Formula  Space group  Functional  Result
iron cobalt boride (FeCoB)  #46  r2SCAN meta-GGA  density 7.85 g/cm³; cohesive energy 5.43 eV/atom; states at Fermi level 0.485 per eV per atom
radium ruthenium oxide (RaRuO3)  #221  r2SCAN meta-GGA  density 9.22 g/cm³; energy above competing phases 83 meV/atom; cohesive energy 5.16 eV/atom; states at Fermi level 0.26 per eV per atom